Q³ α-cristobalite SiO2(101) surface (4.9 SiOH nm⁻²), band of the symmetric Si-C stretch of CH3 bonded to Si (mixed with the symmetric Si-O stretch of O bonded to two Si; one mode per cell) at the reacting site before the step O-SiMe3* + ZrCp(NMe2)3 → O-Zr(C5H5)(NMe2)2* + SiMe3(NMe2) (earlier: SiMe3(NMe2) binds at O-H and loses NMe2 as HNMe2), 1.6 nm² supercell by r2SCAN+rVV10 -> mean length of the stretching bonds 1.860 Å, Cartesian force constant between the bond's two atoms (along the bond) 15.3 eV/Å²
reaction Al(CH3)3* → Al(CH3)2* + CH3* on Al-terminated RuAl(100) precovered with 2.5 acac per nm², 1.61 nm² cell, acac: acetylacetonate by harmonic transition-state theory on RPBE//rev-vdW-DF2 -> log10 of the backward rate constant in s⁻¹ (300 °C, per site at unit coverages) 1.5